Calculated properties

Sc4AlN5 (space group C2/m) by r²SCAN+D3(BJ)-ATM (remark: without LO-TO splitting) => highest Γ-point phonon frequency 677 cm⁻¹
Ga₂SeTe (space group P-3m1) by MACE-MPA-0+D3(BJ) (machine-learned potential) (remark: without LO-TO splitting) => highest Γ-point phonon frequency 272 cm⁻¹